Relaxed structures from a DFT study of CH3CCHC(CH3)O adsorbed on Co/Si-terminated CoSi2(110)

They can include metastable forms and reference structures, such as a clean host or a free molecule. Learned potentials proposed many of the starting structures, and made any amorphous part.

A slab (C5Co30H7OSi60), relaxed in rev-vdW-DF2 with the first 54 atoms held:
103
Lattice="11.3475 0 0 -3.7825 10.6985 0 0 0 25" pbc="T T F"
Co 0 0 6
Si 6.935 0.446 6
Si 9.456 1.337 6
Co 5.043 1.783 6
Si 0.63 2.229 6
Si 3.152 3.12 6
Co -1.261 3.566 6
Si 5.674 4.012 6
Si 8.195 4.904 6
Co 3.783 5.349 6
Si -0.63 5.795 6
Si 1.891 6.687 6
Co -2.522 7.132 6
Si 4.413 7.578 6
Si 6.935 8.47 6
Co 2.522 8.915 6
Si -1.891 9.361 6
Si 0.63 10.253 6
Si 1.261 0.446 7.891
Co 8.195 0.892 7.891
Si 3.783 1.337 7.891
Si 6.304 2.229 7.891
Co 1.891 2.675 7.891
Si 8.826 3.12 7.891
Si 0 4.012 7.891
Co 6.935 4.458 7.891
Si 2.522 4.904 7.891
Si 5.043 5.795 7.891
Co 0.63 6.241 7.891
Si 7.565 6.687 7.891
Si -1.261 7.578 7.891
Co 5.674 8.024 7.891
Si 1.261 8.47 7.891
Si 3.782 9.361 7.891
Co -0.63 9.807 7.891
Si 6.304 10.253 7.891
Co 0 0 9.783
Si 6.935 0.446 9.783
Si 9.456 1.337 9.783
Co 5.043 1.783 9.783
Si 0.63 2.229 9.783
Si 3.152 3.12 9.783
Co -1.261 3.566 9.783
Si 5.674 4.012 9.783
Si 8.195 4.904 9.783
Co 3.783 5.349 9.783
Si -0.63 5.795 9.783
Si 1.891 6.687 9.783
Co -2.522 7.132 9.783
Si 4.413 7.578 9.783
Si 6.935 8.47 9.783
Co 2.522 8.915 9.783
Si -1.891 9.361 9.783
Si 0.63 10.253 9.783
Co 6.922 4.453 11.597
Co 0.63 6.245 11.584
Co 5.678 8 11.617
Co -0.632 9.775 11.646
Si 6.287 10.199 11.614
Si 1.278 0.409 11.661
Si 3.751 1.312 11.654
Si 6.294 2.243 11.683
Co 1.831 2.683 11.745
Si 2.508 4.933 11.675
Si 5.029 5.782 11.691
Si 7.578 6.676 11.685
Si -1.277 7.545 11.698
Si 1.278 8.459 11.693
Si 3.793 9.347 11.675
Co 8.257 0.936 11.79
Si 8.839 3.179 11.758
Si -0.072 4.061 11.789
Si 6.815 0.37 13.411
Si 3.263 3.197 13.418
Co 7.502 10.616 13.443
Co 4.997 1.767 13.511
Si 0.498 2.141 13.456
Co 3.764 5.397 13.545
Si 4.472 7.619 13.532
Si -1.954 9.291 13.512
Si 0.606 10.231 13.541
Si 5.661 4.044 13.556
Si 7.925 4.935 13.582
Si -0.477 5.937 13.581
Si 1.829 6.659 13.568
Co 8.843 7.017 13.593
Si 6.953 8.383 13.566
Co 2.535 8.877 13.558
Si 9.522 1.394 13.686
Co 9.932 3.842 13.768
O 1.017 2.539 15.068
C 9.189 2.485 15.183
H 7.027 2.154 15.356
C 0.226 3.403 15.733
C -1.171 3.325 15.811
C 7.898 2.418 15.971
H 1.74 4.89 16.007
H 7.675 3.374 16.475
H 9.765 4.029 16.544
C 0.993 4.34 16.602
H 7.997 1.639 16.746
H 0.342 5.054 17.12
H 1.55 3.744 17.345

A slab (C5Co30H7OSi60), relaxed in rev-vdW-DF2 with the first 54 atoms held:
103
Lattice="11.3475 0 0 -3.7825 10.6985 0 0 0 25" pbc="T T F"
Co 0 0 6
Si 6.935 0.446 6
Si 9.456 1.337 6
Co 5.043 1.783 6
Si 0.63 2.229 6
Si 3.152 3.12 6
Co -1.261 3.566 6
Si 5.674 4.012 6
Si 8.195 4.904 6
Co 3.783 5.349 6
Si -0.63 5.795 6
Si 1.891 6.687 6
Co -2.522 7.132 6
Si 4.413 7.578 6
Si 6.935 8.47 6
Co 2.522 8.915 6
Si -1.891 9.361 6
Si 0.63 10.253 6
Si 1.261 0.446 7.891
Co 8.195 0.892 7.891
Si 3.783 1.337 7.891
Si 6.304 2.229 7.891
Co 1.891 2.675 7.891
Si 8.826 3.12 7.891
Si 0 4.012 7.891
Co 6.935 4.458 7.891
Si 2.522 4.904 7.891
Si 5.043 5.795 7.891
Co 0.63 6.241 7.891
Si 7.565 6.687 7.891
Si -1.261 7.578 7.891
Co 5.674 8.024 7.891
Si 1.261 8.47 7.891
Si 3.782 9.361 7.891
Co -0.63 9.807 7.891
Si 6.304 10.253 7.891
Co 0 0 9.783
Si 6.935 0.446 9.783
Si 9.456 1.337 9.783
Co 5.043 1.783 9.783
Si 0.63 2.229 9.783
Si 3.152 3.12 9.783
Co -1.261 3.566 9.783
Si 5.674 4.012 9.783
Si 8.195 4.904 9.783
Co 3.783 5.349 9.783
Si -0.63 5.795 9.783
Si 1.891 6.687 9.783
Co -2.522 7.132 9.783
Si 4.413 7.578 9.783
Si 6.935 8.47 9.783
Co 2.522 8.915 9.783
Si -1.891 9.361 9.783
Si 0.63 10.253 9.783
Co 1.871 2.659 11.632
Co 6.902 4.452 11.596
Co 0.665 6.234 11.597
Si 1.231 8.464 11.625
Co -0.639 9.797 11.631
Si 1.247 0.439 11.725
Co 8.224 0.898 11.728
Si 3.764 1.319 11.686
Si 6.297 2.219 11.708
Si 8.799 3.161 11.668
Si 0.018 4.028 11.66
Si 2.54 4.877 11.689
Si 5.032 5.783 11.691
Si 7.573 6.648 11.673
Si -1.239 7.551 11.671
Co 5.701 8.047 11.736
Si 3.773 9.364 11.691
Si 6.357 10.269 11.777
Si 4.3 7.5 13.445
Si 6.876 0.33 13.522
Si 9.573 1.548 13.475
Co 4.989 1.767 13.54
Co -1.282 3.817 13.488
Si 5.708 3.975 13.547
Co -2.455 6.983 13.523
Co 2.399 8.794 13.468
Si -1.87 9.27 13.504
Si 0.608 2.33 13.597
Si 3.063 3.063 13.567
Si 8.004 4.844 13.597
Co 3.791 5.263 13.562
Si -0.411 5.921 13.627
Si 1.891 6.571 13.599
Si 6.99 8.423 13.591
Si 0.61 10.239 13.588
Co 0.091 0.03 13.696
O 7.746 0.097 14.955
C 8.949 0.848 15.162
C 6.904 9.434 15.192
C 10.193 0.025 15.484
H 8.464 8.065 15.928
H 7.849 2.521 15.977
C 8.695 1.876 16.256
C 7.754 8.821 16.299
H 10.704 0.466 16.353
H 9.577 2.514 16.419
H -3.027 9.587 16.853
H 7.079 8.312 17.009
H 8.451 1.358 17.199

A slab (C5Co30H7OSi60), relaxed in rev-vdW-DF2 with the first 54 atoms held:
103
Lattice="11.3475 0 0 -3.7825 10.6985 0 0 0 25" pbc="T T F"
Co 0 0 6
Si 6.935 0.446 6
Si 9.456 1.337 6
Co 5.043 1.783 6
Si 0.63 2.229 6
Si 3.152 3.12 6
Co -1.261 3.566 6
Si 5.674 4.012 6
Si 8.195 4.904 6
Co 3.783 5.349 6
Si -0.63 5.795 6
Si 1.891 6.687 6
Co -2.522 7.132 6
Si 4.413 7.578 6
Si 6.935 8.47 6
Co 2.522 8.915 6
Si -1.891 9.361 6
Si 0.63 10.253 6
Si 1.261 0.446 7.891
Co 8.195 0.892 7.891
Si 3.783 1.337 7.891
Si 6.304 2.229 7.891
Co 1.891 2.675 7.891
Si 8.826 3.12 7.891
Si 0 4.012 7.891
Co 6.935 4.458 7.891
Si 2.522 4.904 7.891
Si 5.043 5.795 7.891
Co 0.63 6.241 7.891
Si 7.565 6.687 7.891
Si -1.261 7.578 7.891
Co 5.674 8.024 7.891
Si 1.261 8.47 7.891
Si 3.782 9.361 7.891
Co -0.63 9.807 7.891
Si 6.304 10.253 7.891
Co 0 0 9.783
Si 6.935 0.446 9.783
Si 9.456 1.337 9.783
Co 5.043 1.783 9.783
Si 0.63 2.229 9.783
Si 3.152 3.12 9.783
Co -1.261 3.566 9.783
Si 5.674 4.012 9.783
Si 8.195 4.904 9.783
Co 3.783 5.349 9.783
Si -0.63 5.795 9.783
Si 1.891 6.687 9.783
Co -2.522 7.132 9.783
Si 4.413 7.578 9.783
Si 6.935 8.47 9.783
Co 2.522 8.915 9.783
Si -1.891 9.361 9.783
Si 0.63 10.253 9.783
Co 8.245 0.908 11.606
Si 8.796 3.138 11.644
Co 6.897 4.466 11.636
Co 5.629 8.018 11.595
Co -0.641 9.786 11.589
Si 1.257 0.404 11.708
Si 3.808 1.281 11.669
Si 6.347 2.223 11.664
Si 0.011 4.007 11.697
Si 2.517 4.884 11.686
Si 5 5.79 11.72
Si 7.511 6.699 11.675
Si -1.297 7.586 11.693
Si 1.255 8.524 11.671
Si 3.787 9.403 11.667
Si 6.3 10.22 11.667
Co 1.903 2.633 11.752
Co 0.674 6.276 11.791
Si -0.854 5.816 13.436
Co 5.238 1.532 13.504
Si 3.379 2.943 13.537
Co 9.97 3.575 13.476
Si 4.329 7.664 13.524
Co 2.478 9.213 13.527
Co 7.544 10.463 13.522
Si 9.539 1.27 13.605
Si 0.523 2.099 13.552
Si 5.655 3.933 13.567
Si 8.092 4.971 13.573
Co 3.72 5.334 13.582
Co 8.672 7.25 13.558
Si -1.792 9.381 13.561
Si 0.435 10.191 13.627
Si 7.291 0.554 13.699
Si 1.882 7.002 13.683
Si 6.625 8.345 13.673
H 1.271 4.492 14.014
C 2.088 4.549 14.744
O 1.141 2.372 15.108
C 2.391 5.87 15.116
C 2.359 3.127 15.193
H 3.387 7.351 16.338
C 2.987 6.33 16.418
C 3.055 2.866 16.505
H 4.024 3.385 16.543
H 3.237 1.788 16.617
H 3.801 5.673 16.761
H 2.205 6.334 17.197
H 2.432 3.208 17.348

A slab (C5Co30H7OSi60), relaxed in rev-vdW-DF2 with the first 54 atoms held:
103
Lattice="11.3475 0 0 -3.7825 10.6985 0 0 0 25" pbc="T T F"
Co 0 0 6
Si 6.935 0.446 6
Si 9.456 1.337 6
Co 5.043 1.783 6
Si 0.63 2.229 6
Si 3.152 3.12 6
Co -1.261 3.566 6
Si 5.674 4.012 6
Si 8.195 4.904 6
Co 3.783 5.349 6
Si -0.63 5.795 6
Si 1.891 6.687 6
Co -2.522 7.132 6
Si 4.413 7.578 6
Si 6.935 8.47 6
Co 2.522 8.915 6
Si -1.891 9.361 6
Si 0.63 10.253 6
Si 1.261 0.446 7.891
Co 8.195 0.892 7.891
Si 3.783 1.337 7.891
Si 6.304 2.229 7.891
Co 1.891 2.675 7.891
Si 8.826 3.12 7.891
Si 0 4.012 7.891
Co 6.935 4.458 7.891
Si 2.522 4.904 7.891
Si 5.043 5.795 7.891
Co 0.63 6.241 7.891
Si 7.565 6.687 7.891
Si -1.261 7.578 7.891
Co 5.674 8.024 7.891
Si 1.261 8.47 7.891
Si 3.782 9.361 7.891
Co -0.63 9.807 7.891
Si 6.304 10.253 7.891
Co 0 0 9.783
Si 6.935 0.446 9.783
Si 9.456 1.337 9.783
Co 5.043 1.783 9.783
Si 0.63 2.229 9.783
Si 3.152 3.12 9.783
Co -1.261 3.566 9.783
Si 5.674 4.012 9.783
Si 8.195 4.904 9.783
Co 3.783 5.349 9.783
Si -0.63 5.795 9.783
Si 1.891 6.687 9.783
Co -2.522 7.132 9.783
Si 4.413 7.578 9.783
Si 6.935 8.47 9.783
Co 2.522 8.915 9.783
Si -1.891 9.361 9.783
Si 0.63 10.253 9.783
Co 1.872 2.673 11.617
Co 0.649 6.267 11.624
Co -0.625 9.801 11.616
Si 1.287 0.452 11.651
Co 8.202 0.897 11.667
Si 3.774 1.338 11.677
Si 6.301 2.218 11.713
Si 8.849 3.116 11.714
Si 0.012 4.035 11.662
Co 6.946 4.446 11.653
Si 2.505 4.897 11.664
Si 5.053 5.75 11.658
Si 7.571 6.682 11.68
Si -1.255 7.578 11.681
Si 1.279 8.491 11.715
Si 3.751 9.39 11.727
Si 6.313 10.277 11.715
Co 5.635 8.023 11.767
Si 7.099 8.526 13.417
Co 0.132 0.023 13.507
Co 4.987 1.774 13.537
Si 3.099 3.082 13.544
Co -1.188 3.639 13.524
Si 5.605 3.996 13.49
Si 8.251 4.93 13.47
Co 3.739 5.301 13.509
Si 4.316 7.452 13.496
Si 0.594 10.249 13.54
Si 6.936 0.488 13.589
Si 9.524 1.367 13.552
Si 0.662 2.265 13.598
Si -0.551 5.838 13.558
Si 1.861 6.672 13.576
Co -2.476 7.131 13.56
Co 2.455 8.971 13.613
Si -1.797 9.357 13.576
O 4.021 8.437 14.9
C 8.262 0.831 14.972
H 7.523 2.861 15.399
C 4.919 9.084 15.736
C 5.086 10.423 15.755
C 7.88 1.968 15.931
H 6.126 7.345 16.133
H 9.568 0.069 16.528
H 8.749 2.267 16.542
H 7.078 1.639 16.614
C 5.58 8.133 16.681
H 4.821 7.627 17.299
H 6.289 8.656 17.334

A slab (C5Co30H7OSi60), relaxed in rev-vdW-DF2 with the first 54 atoms held:
103
Lattice="11.3475 0 0 -3.7825 10.6985 0 0 0 25" pbc="T T F"
Co 0 0 6
Si 6.935 0.446 6
Si 9.456 1.337 6
Co 5.043 1.783 6
Si 0.63 2.229 6
Si 3.152 3.12 6
Co -1.261 3.566 6
Si 5.674 4.012 6
Si 8.195 4.904 6
Co 3.783 5.349 6
Si -0.63 5.795 6
Si 1.891 6.687 6
Co -2.522 7.132 6
Si 4.413 7.578 6
Si 6.935 8.47 6
Co 2.522 8.915 6
Si -1.891 9.361 6
Si 0.63 10.253 6
Si 1.261 0.446 7.891
Co 8.195 0.892 7.891
Si 3.783 1.337 7.891
Si 6.304 2.229 7.891
Co 1.891 2.675 7.891
Si 8.826 3.12 7.891
Si 0 4.012 7.891
Co 6.935 4.458 7.891
Si 2.522 4.904 7.891
Si 5.043 5.795 7.891
Co 0.63 6.241 7.891
Si 7.565 6.687 7.891
Si -1.261 7.578 7.891
Co 5.674 8.024 7.891
Si 1.261 8.47 7.891
Si 3.782 9.361 7.891
Co -0.63 9.807 7.891
Si 6.304 10.253 7.891
Co 0 0 9.783
Si 6.935 0.446 9.783
Si 9.456 1.337 9.783
Co 5.043 1.783 9.783
Si 0.63 2.229 9.783
Si 3.152 3.12 9.783
Co -1.261 3.566 9.783
Si 5.674 4.012 9.783
Si 8.195 4.904 9.783
Co 3.783 5.349 9.783
Si -0.63 5.795 9.783
Si 1.891 6.687 9.783
Co -2.522 7.132 9.783
Si 4.413 7.578 9.783
Si 6.935 8.47 9.783
Co 2.522 8.915 9.783
Si -1.891 9.361 9.783
Si 0.63 10.253 9.783
Co 1.892 2.664 11.646
Co 0.67 6.237 11.612
Co -0.693 9.835 11.623
Si 1.2 0.455 11.745
Co 8.219 0.893 11.688
Si 3.792 1.335 11.69
Si 6.298 2.221 11.675
Si 8.84 3.153 11.656
Si 0.011 4.014 11.684
Co 6.928 4.434 11.658
Si 2.544 4.894 11.698
Si 5.045 5.772 11.668
Si 7.571 6.66 11.656
Si -1.233 7.57 11.653
Si 1.216 8.493 11.664
Si 3.728 9.363 11.7
Si 6.324 10.239 11.693
Co 5.664 8.039 11.793
Si 9.521 1.439 13.43
Si 3.191 3.109 13.513
Si 5.639 3.984 13.538
Si 8.239 4.914 13.489
Si -0.571 5.806 13.515
Co -2.461 7.1 13.484
Si -1.918 9.361 13.525
Si 6.991 0.434 13.557
Co 5.08 1.734 13.55
Si 0.662 2.244 13.562
Co -1.238 3.588 13.557
Co 3.793 5.375 13.567
Si 1.869 6.647 13.56
Si 4.408 7.565 13.592
Si 7.013 8.333 13.637
Co 2.344 8.906 13.558
Si 0.53 10.227 13.55
Co 11.244 0.018 13.679
O 3.972 8.759 14.806
C 4.277 10.195 15.017
C 6.807 9.476 15.106
C 5.786 10.508 15.12
H 9.712 0.509 15.959
H -2.834 8.67 16.198
C 7.606 9.266 16.373
H 2.569 10.278 16.352
C 3.639 10.531 16.365
H 7.517 0.909 16.572
H -3.446 10.228 16.824
H 6.986 8.725 17.11
H 4.13 9.965 17.174
